Computed values

With PET-OMat-S (machine-learned potential), we obtain for Ga4AlP5 (#119) (remark: without LO-TO splitting) a highest zone-center phonon of 449 cm⁻¹.
Calculations on CrPt4Ag3 (#139) with PBEsol yield a magnetic moment of 0.36 μB per atom.
With TPSS, we obtain for CsInTe2 (Ama2) an electron effective mass of 0.83 electron masses.
With rev-vdW-DF2, we obtain for In3TeS2 (#164) a volume of 25.5 Å³ per atom.